DFT results

r2SCAN on r2SCAN+rVV10 geometries run on pristine p(2×2)-reconstructed Si(100) with buckled dimers, surface Si atom (bonded to 3 Si, and to Cl of the adsorbate; 0.6 Å below the adsorbate-free surface's top heavy atom; one of 2 alike) beside intact adsorbed HfCl4, coverage = 0.85/nm2 (remark: at best metastable, as a reacted form is lower) finished: ground-state Bader charge of Si = -0.01 e, Bader charge on Si in the core-hole state, including the charge of the hole = -0.76 e
r2SCAN run on alpha-quartz silica, S-Al pair (SO–AlSi), net charge -1 e finished: Si Bader charge (one atom, 3.4 Å from the defect center) = 3.22 e, O Bader charge (one atom, 3.5 Å from the defect center) = -1.62 e, Si Bader charge (one atom, 3.7 Å from the defect center) = 3.22 e, O Bader charge (one atom, 3.7 Å from the defect center) = -1.62 e, avg. Bader charge (2 O sites, 3.8 Å from defect center) = -1.62 e, O Bader charge (one atom, 3.9 Å from the defect center) = -1.62 e